Simulation summary

vdW-DF-C09 gives TiVO4 (I-4m2) (started as Pmn21) a DOS within ~0.4 eV of EF of 0.436 states/eV per atom, an electron spin polarization in an energy window around EF of 79.82 % and a maximum site-projected spin moment of 0.795 Bohr magnetons.
PBEsol predicts that trigonal Co6Ge2MgSi4 (P3m1, no. 156) (+2% biaxial strain in the (0001) plane, other dimensions held) has a DOS within ~0.4 eV of EF of 0.524 states/eV per atom, a strain-induced change in total energy of 12.66 meV/atom and an avg. in-plane stress (+ = tension) of 8.164 GPa.
rVV10 predicts that cubic CoGa4 (Im-3m, no. 229) has a DOS within ~0.4 eV of EF of 0.760 states/eV per atom.
AM05 predicts that monoclinic CN2Zr3 (C2/m, no. 12) has a DOS within ~0.4 eV of EF of 0.279 states/eV per atom.
PBE gives orthorhombic PdSi2Ti (Pmc21, no. 26) (-2% biaxial strain in the (010) plane) a DOS within ~0.4 eV of EF of 0.524 states/eV per atom, a strain-induced change in total energy of 5.609 meV/atom and an avg. in-plane stress (+ = tension) of -3.050 GPa.
Experimentally, unstrained FePt3 (Pm-3m) has an ordered moment of 3.3 μB (for Fe). LDA (VWN) predicts that tetragonal FePt3 (P4/mmm, no. 123) (+3.6% biaxial strain in the (001) plane, other dimensions held) has a DOS within ~0.4 eV of EF of 1.077 states/eV per atom and a maximum site-projected spin moment of 3.350 Bohr magnetons.
PBEsol predicts that Hf3ZrN2 (Amm2) has a DOS within ~0.4 eV of EF of 0.444 states/eV per atom.
vdW-DF-cx predicts that Sn4Si4C5Ge3 (P3m1) (+2.25% biaxial strain in the (10-10) plane) has a DOS within ~0.4 eV of EF of 0.146 states/eV per atom.
r2SCAN+rVV10 gives Ti3ReS8 (P-6m2) (remark: doubtful) a DOS within ~0.4 eV of EF of 0.350 states/eV per atom and an electron spin polarization in an energy window around EF of 11.55 %.
AM05 predicts that hexagonal HfN6Ta5 (P-6m2, no. 187) has a DOS within ~0.4 eV of EF of 0.210 states/eV per atom.
r2SCAN+D3(BJ) gives Ta2MoReS8 (Cm) (remark: doubtful) a DOS within ~0.4 eV of EF of 0.233 states/eV per atom.
LAK predicts that Co4GeSi (Pmn21) has a DOS within ~0.4 eV of EF of 0.596 states/eV per atom, an electron spin polarization in an energy window around EF of -42.30 % and a maximum site-projected spin moment of 1.259 Bohr magnetons.